RuCo$_{2}$Cu (I-4m2); rev-vdW-DF2; density of states within about 0.2 eV of the Fermi energy 1.538 states/eV per atom; mean Fermi velocity ⟨v$_{F}$⟩ 1.723 10⁵ m/s; spin polarization around the Fermi energy -33.20 %; maximum local spin moment 1.681 Bohr magnetons